Simulation summary

Task: estimate the r²SCAN result for triclinic Cd3 Na14 O20 Sb4 (space group No. 2) (element: Na).
Answer: binding energy Eb of the least strongly bound sodium atom 1.10 eV, deintercalation potential of the least strongly bound Na atom 1.10 V, volume occupied by the most loosely bound sodium atom 17.0 Å^3 and initial Na extraction voltage 1.10 V

Q: What does HSE give for orthorhombic Cd1 I4 Pb1 (space group No. 62)?
A: The calculated VBM–CBM gap is 3.11 eV.

Task: estimate the HSE result for orthorhombic Mg2TiO4 (magnesium orthotitanate) (space group No. 74).
Answer: calculated Eg (direct) 5.23 eV, density 3.57 g cm⁻³ and formation energy ΔEcp relative to the most competing phases 25 meV per atom
Experimentally, Mg2TiO4 (cubic, Fd-3m) has a density of 3520 kg/m³.

Q: What does r²SCAN give for cubic Fe6 Ga2 N1 (space group No. 225)?
A: The density is 7.78 g cm⁻³, the formation energy ΔEcp relative to the most competing phases is 140 meV per atom, the cohesion energy is 4.34 eV per atom and the DOS at the Fermi level is 0.66 per eV per atom.

Task: estimate the LDA against the same mixture relaxed again result for tetragonal Mg2 Sn1 Te4 (space group No. 82) (compare: mixture).
Answer: E(compound) − E(competing-phase mixture) in DFT-LDA 90 meV per atom

Task: estimate the r²SCAN result for tetragonal Al1 Fe3 Rh2 (space group No. 123).
Answer: calculated VBM–CBM gap 0.00 eV

Task: estimate the r²SCAN result for monoclinic Cu7 Se4 (space group No. 12).
Answer: shear elastic modulus 18 GPa and E-modulus 46 GPa

Q: What does r²SCAN give for monoclinic Al3 Ba4 F1 N2 O17 Si1 Sr4 Y4 (space group No. 8)?
A: The enthalpy of formation is -3.17 eV per atom.

Q: What does r²SCAN+rVV10 give for the (100) surface of orthorhombic GeF2 (germanium difluoride) (space group No. 19)?
A: The surface energy σ is 0.23 J m-2.

Task: estimate the LDA result for tetragonal As6 S1 Si5 Ta7 (space group No. 115).
Answer: density 10.56 g cm⁻³, formation energy ΔEcp relative to the most competing phases 36 meV per atom and DOS at the Fermi level 0.24 per eV per atom

Task: estimate the r²SCAN result for orthorhombic Ba3 Hf5 O13(101) (space group No. 51).
Answer: surface energy σ 1.10 J m-2

Task: estimate the r²SCAN result for hexagonal Ge1 Hf1 Nb1 (space group No. 194).
Answer: shear elastic modulus 25 GPa and E-modulus 71 GPa